Simulation summary

Calculations on interstitial He (He_i) in Zr2AlN MAX phase with r²SCAN yield a change in total magnetic moment of the cell on adding one He atom of 0.00 μB.
With r²SCAN, we obtain for TlVO3 in C2/c a magnetic moment per atom of 0.00 μB/atom.
Calculations on orthorhombic KCuZnTiSe3S in No. 40 with HSE yield a theoretical smallest direct gap of 2.46 eV.
Calculations on In on Sn's site in RhSnCl5 in P21/c with the study of a defect (r2SCAN+rVV10, along one configuration coordinate) (remark: relaxed again to a c axis 14% shorter than its try's) yield a Huang-Rhys factor of the defect of 314.0.
Calculations on the (301) orthorhombic In3SbSe3 surface in No. 62 with r2SCAN+rVV10 yield a surface energy γ of 0.61 J/m2.
Calculations on CaSiF6 in R-3 with r²SCAN yield a shear elastic modulus of 20 GPa and a Young's modulus of 38 GPa.
Calculations on orthorhombic LaNiIn in No. 62 with GGA-PBEsol yield a formation energy of -0.47 eV atom⁻¹.
Calculations on rhombohedral La3TbAu2As4 in No. 166 with r²SCAN yield a density ρ of 8.35 g cm⁻³, a formation energy with respect to competing phases of 64 meV/atom and a DOS(EF) of 0.43 per eV per atom.
Calculations on the (001) surface of MoRe16OsAs42 in Cm with r2SCAN+rVV10 yield a surface energy γ of 1.24 J/m2.
With r²SCAN, we obtain for trigonal ZnTa2O6 in No. 150 a density ρ of 8.39 g cm⁻³, a formation energy with respect to competing phases of 37 meV/atom and a cohesion energy of 6.58 eV atom⁻¹.
With r²SCAN, we obtain for cubic Bi3O4F in No. 197 a formation energy of -1.53 eV atom⁻¹.
Calculations on the (10-10) surface of beta-Si3N4 in P63/m with r²SCAN (remark: may be polar) yield a surface energy γ of 2.62 J/m2. In experiments on Si3N4 (phase not stated), the mean surface energy is 1.8 J/m² (clean powder).
With r²SCAN, we obtain for rhombohedral Ti19Ge4N16 in No. 166 a formation energy of -1.68 eV atom⁻¹.
With r2SCAN+rVV10, we obtain for monoclinic La3RhC4 in No. 12 a formation energy of -0.42 eV atom⁻¹.
Calculations on rhombohedral Sc4In2N3 in No. 166 with r²SCAN yield a formation energy of -1.56 eV atom⁻¹.
Calculations on MnAs2 in Pa-3 with r²SCAN yield a volume of 18.6 Å3/atom.
With r²SCAN, we obtain for tetragonal BaMn4FeGe3 in No. 123 a formation energy of -0.31 eV atom⁻¹.
With r²SCAN, we obtain for cubic ScMo3 in No. 225 a shear elastic modulus of 59 GPa and a Young's modulus of 160 GPa.
With r²SCAN, we obtain for trigonal MgIn4Sn2Te5I4 in No. 156 a magnetic moment per atom of 0.00 μB/atom.
Calculations on the (110) tetragonal GaTiO3F surface in No. 83 with r²SCAN (remark: perhaps lowered by a distortion) yield a surface energy γ of 0.55 J/m2.
Calculations on monoclinic CdBe3S4 in No. 4 with r2SCAN+rVV10 yield a formation energy of -1.09 eV atom⁻¹.
Calculations on Sr2Zn3In5 in Ibam with r²SCAN yield a density ρ of 6.32 g cm⁻³, a formation energy with respect to competing phases of 23 meV/atom, a cohesion energy of 2.39 eV atom⁻¹ and a DOS(EF) of 0.32 per eV per atom.
With r²SCAN, we obtain for rhombohedral Ni4Al3Ge in No. 146 a theoretical Eg of 0.00 eV.
Calculations on monoclinic Hf6Nb43Ge23 in No. 6 with r²SCAN yield a density ρ of 8.90 g cm⁻³, a formation energy with respect to competing phases of 26 meV/atom, a cohesion energy of 6.12 eV atom⁻¹ and a DOS(EF) of 0.36 per eV per atom.
With r²SCAN, we obtain for the (110) tetragonal NiCu2Be2 surface in No. 139 (no spin) a work function Φ of 5.11 eV.
With HSE06+MBD-FI (on r2SCAN+rVV10's structures), we obtain for orthorhombic Sn2TeSe in No. 26 (scheme: MBD-FI, parts: layers) an interlayer binding energy (HSE06+MBD-FI) of 32.1 meV/Å^2.
Calculations on tetragonal Ti4SiBi2 in No. 140 with r²SCAN yield a theoretical Eg of 0.00 eV.
Calculations on Ta4C3Sb2 in P-3m1 with r2SCAN+rVV10 yield a formation energy of -0.51 eV atom⁻¹.
With r²SCAN, we obtain for orthorhombic Mg6Ti9N16 in No. 63 a formation energy of -1.55 eV atom⁻¹.
Calculations on the (01-11) trigonal Pt2Ga3 surface in No. 164 with r²SCAN yield a surface energy γ of 0.90 J/m2.
With r2SCAN+rVV10, we obtain for monoclinic Bi23MoSbAs7Te24 in No. 8 (remark: the magnetic order is undecided) a magnetic moment per atom of 0.05 μB/atom.
Calculations on rhombohedral BiCu7Sc6O14 in No. 148 with r²SCAN yield a density ρ of 5.13 g cm⁻³, a formation energy with respect to competing phases of 44 meV/atom and a cohesion energy of 5.67 eV atom⁻¹.